Simulation summary

r2SCAN meta-GGA predicts that ZnAuO2 (R-3m) has a formation energy from the elements of -0.81 eV per atom.